revPBE gives antiperovskite Fe3GaN (moments aligned ferromagnetically) (remark: doubtful: the average over energy may be far from the value at the Fermi level itself, and can even change the other way) a DOS near E_F (about ±0.4 eV) of 0.836 states/eV per atom.

rSCAN gives trigonal TaSi2C3 (space group P3m1, No. 156) (-2.4% (0001) biaxial strain) a DOS near E_F (about ±0.4 eV) of 0.202 states/eV per atom.

DFT-PBE gives IrCo2 (space group P3m1) (-3% biaxial strain in the (0001) plane, other dimensions held) a DOS near E_F (about ±0.4 eV) of 1.116 states/eV per atom, a maximum site-projected spin moment of 1.655 μ_B, a total energy per atom referenced to zero strain of 48.60 meV atom⁻¹ and an avg. in-plane stress (+ = tension) of -22.62 GPa.

DFT-PBE predicts that monoclinic BiSbTe4 (space group C2/m, No. 12) has a DOS near E_F (about ±0.4 eV) of 0.620 states/eV per atom.

DFT (LDA) predicts that trigonal Ge4Si5C3 (space group P3m1, No. 156) (at a pressure of 4 GPa) (remark: doubtful) has a DOS near E_F (about ±0.4 eV) of 0.129 states/eV per atom.

WC gives trigonal BaSr2Nb3O9 (space group P-3m1, No. 164) a DOS near E_F (about ±0.4 eV) of 0.245 states/eV per atom.

DFT (r2SCAN) gives rhombohedral NbSi6C7 (space group R3m, No. 160) (+2% (0001) biaxial strain) a DOS near E_F (about ±0.4 eV) of 0.153 states/eV per atom, a total energy per atom referenced to zero strain of 14.47 meV atom⁻¹ and an avg. in-plane stress (+ = tension) of 10.17 GPa.

revPBE predicts that HfZr5Ti4Si6 (space group Amm2) (+2% biaxial strain in the (001) plane) has a DOS near E_F (about ±0.4 eV) of 0.634 states/eV per atom.

SCAN predicts that monoclinic Zr2Mo5CrN8 (space group P2/m, No. 10) (at a pressure of 3 GPa) has a DOS near E_F (about ±0.4 eV) of 0.440 states/eV per atom.

DFT-PBE gives rhombohedral IrCo (space group R-3m, No. 166) (-1.2% uniaxial deformation along [0001]) a DOS near E_F (about ±0.4 eV) of 1.260 states/eV per atom and a maximum site-projected spin moment of 1.459 μ_B.

DFT-PBEsol gives orthorhombic HfAl (space group Imma, No. 74) a DOS near E_F (about ±0.4 eV) of 0.528 states/eV per atom and a total energy with respect to the P-6m2-ordered phase of -154.1 meV atom⁻¹.

PBE+D3(BJ) gives hexagonal V3ReS8 (space group P-6m2, No. 187) (at a pressure of 1.5 GPa) a DOS near E_F (about ±0.4 eV) of 0.610 states/eV per atom, a spin polarization near the Fermi level of -11.00 % and a maximum site-projected spin moment of 0.715 μ_B.

AM05 gives monoclinic ordered Si3.5Ge0.5C3 (space group Cm, No. 8) (at a pressure of 8 GPa) a DOS near E_F (about ±0.4 eV) of 0.154 states/eV per atom.

r2SCAN+rVV10 predicts that trigonal HfPb5C3Ge3 (space group P3m1, No. 156) (at a pressure of 2 GPa) has a DOS near E_F (about ±0.4 eV) of 0.425 states/eV per atom.

DFT (LDA) gives BaCo2AsPO8 (space group R3) (-2% biaxial strain in the (0001) plane) (remark: doubtful) a DOS near E_F (about ±0.4 eV) of 0.309 states/eV per atom and a spin polarization near the Fermi level of -98.85 %.

rev-vdW-DF2 gives orthorhombic WMo2ReS8 (space group Imm2, No. 44) a DOS near E_F (about ±0.4 eV) of 0.235 states/eV per atom.

DFT (r2SCAN) predicts that orthorhombic La3TiBi2O9 (space group Cmmm, No. 65) has a DOS near E_F (about ±0.4 eV) of 0.510 states/eV per atom.

optB88-vdW gives Ti2Ta3Nb3C4 (space group P3m1) (-0.5% uniaxial strain along [0001]) a DOS near E_F (about ±0.4 eV) of 0.578 states/eV per atom, a total energy per atom referenced to zero strain of 0.317 meV atom⁻¹ and a uniaxial stress (tension positive) of -1.858 GPa.

DFT-PBE gives orthorhombic AuAg9In2 (space group Cmmm, No. 65) a DOS near E_F (about ±0.4 eV) of 0.289 states/eV per atom.

rev-vdW-DF2 gives InAgO (space group Pma2) a DOS near E_F (about ±0.4 eV) of 0.151 states/eV per atom.

DFT-PBE gives trigonal ordered NbSe0.75Te1.25 (space group P3m1, No. 156) (remark: doubtful) a DOS near E_F (about ±0.4 eV) of 0.786 states/eV per atom.

DFT (LDA) predicts that WRe3O12 (space group Pmm2) (-0.8% uniaxial strain along [100]) (remark: doubtful) has a DOS near E_F (about ±0.4 eV) of 0.349 states/eV per atom.

DFT (r2SCAN) predicts that ZrTi2N3 (space group C2/m) (-2.4% biaxial strain in the (010) plane) has a DOS near E_F (about ±0.4 eV) of 0.366 states/eV per atom, a total energy per atom referenced to zero strain of 22.11 meV atom⁻¹ and an avg. in-plane stress (+ = tension) of -14.34 GPa.

DFT-PBE gives LiMn2S4 (space group I41/amd) (on the lattice of LiMn2Se4) (remark: doubtful) a DOS near E_F (about ±0.4 eV) of 0.487 states/eV per atom and a spin polarization near the Fermi level of 73.90 %.

DFT (LDA) gives ZnCdNi4O8 (space group F-43m) a DOS near E_F (about ±0.4 eV) of 0.612 states/eV per atom, a spin polarization near the Fermi level of 53.80 % and a maximum site-projected spin moment of 0.625 μ_B.

DFT (r2SCAN) gives orthorhombic ScCu6Al6 (space group Immm, No. 71) a DOS near E_F (about ±0.4 eV) of 0.279 states/eV per atom.

DFT-PBEsol predicts that hexagonal LaAl2B (space group P6_222, No. 180) (+1% uniaxial deformation along [11-20]) has a DOS near E_F (about ±0.4 eV) of 0.482 states/eV per atom.

DFT (r2SCAN) gives orthorhombic WTiV2O8 (space group Cmmm, No. 65) a DOS near E_F (about ±0.4 eV) of 0.349 states/eV per atom, a spin polarization near the Fermi level of 74.30 % and a maximum site-projected spin moment of 1.495 μ_B.

DFT (r2SCAN) gives trigonal ordered Sn0.25Si0.25Ge0.5 (space group P31m, No. 157) a DOS near E_F (about ±0.4 eV) of 0.059 states/eV per atom.

DFT (r2SCAN) predicts that Hf3ZrTi2N6 (space group P-1) has a DOS near E_F (about ±0.4 eV) of 0.361 states/eV per atom.

r2SCAN+SOC predicts that IrPd2Ni5Si8 (space group Pm) (+1.5% uniaxial strain along [100]) has a DOS near E_F (about ±0.4 eV) of 0.291 states/eV per atom.

DFT (LDA) gives monoclinic Ge8Si7C (space group Cm, No. 8) (-2.4% uniaxial deformation along [001]) a DOS near E_F (about ±0.4 eV) of 0.084 states/eV per atom, a total energy per atom referenced to zero strain of 4.708 meV atom⁻¹ and a uniaxial stress (tension positive) of -3.172 GPa.